Calculations on GaP:Si (F-43m, [Si] = 1.5×10²¹ cm⁻³, 6.25% of the P sublattice) (neutral dopants arranged periodically, fixed undoped r2SCAN cell, without spin-orbit interaction) with TASK on r2SCAN geometries (remark: not checked against measurements; the mass is rough, as the band is strongly mixed) yield a v_doped/v_undoped (band velocity at the Fermi surface, supercell folding corrected) of 1.02.